DFT results

bilayer of PtSSe (Se-Pt-S from the bottom) on PtSSe (S-Pt-Se from the bottom) sliding from AbC AcB to AbC BaC stacking, site order: bottom to top, uppercase = anion
functional: DFT-LDA
remark: not checked against measurements
2D elastic constant C11 of one layer: 80.2 N/m
2D elastic constant C12 of one layer: 21.8 N/m